Calculated properties

1. cubic IrSn₂ (Fm3̄m), Bi atom occupying a Sn lattice site (Bi_Sn), on 1 of 16 sublattice sites: PET-OMAD-S (machine-learned potential) substitution energy 0.68 eV
2. monoclinic ordered Mg₀.₇₅Zn₀.₂₅O (Cm), Au atom occupying a Mg lattice site (Au_Mg) (site 1 of 3), on 1 of 12 sublattice sites: r²SCAN substitution energy 7.69 eV
3. monoclinic ordered Ga₀.₂Al₀.₈P₀.₄As₀.₆ (Cm), Ge atom occupying an Al lattice site (Ge_Al) (site 3 of 4), on 1 of 12 sublattice sites: PET-MAD-S 1.6+D3(BJ) (machine-learned potential) substitution energy 1.38 eV
4. trigonal CHf₆N (P3̄1c), Ti atom occupying a Hf lattice site (Ti_Hf), on 1 of 24 sublattice sites: PET-OMat-S (machine-learned potential) substitution energy 0.13 eV
5. Al3PAs2 (I-4m2), Zn substituting for Al (next to 2 As and 2 P), 1 in 15: r²SCAN substitution energy 1.62 eV
6. monoclinic GeIn₂O₇Si (Cm), Sc atom occupying an In lattice site (Sc_In), on 1 of 6 sublattice sites: SCAN+rVV10 (remark: doubtful: it includes the strain energy of another functional's geometry) substitution energy -5.24 eV
7. monoclinic ordered CuGaS₁.₅Te₀.₅ (C2), Pb atom occupying a Ga lattice site (Pb_Ga), on 1 of 8 sublattice sites: r²SCAN substitution energy 1.59 eV
8. tetragonal Ba₃LaO₁₂Ti₄ (P4/mmm), Hf atom occupying a Ba lattice site (Hf_Ba) (site 2 of 3), on 1 of 6 sublattice sites: PET-OMAD-S (machine-learned potential) substitution energy 1.89 eV
9. Fe2Si (P-3m1), Be substituting for Si, 1 in 12: GGA-PBEsol substitution energy 0.95 eV
10. hexagonal YGaO3 (P63cm), Cu substituting for Ga, 1 in 6: optPBE-vdW substitution energy 3.79 eV
11. tetragonal CuNiTi₄ (P4/mmm), Zn atom occupying a Ni lattice site (Zn_Ni), on 1 of 4 sublattice sites: GGA-PBEsol substitution energy 0.62 eV
12. Fr2PtCl6 (Fm-3m), Se substituting for Cl, 1 in 24: r²SCAN substitution energy 2.29 eV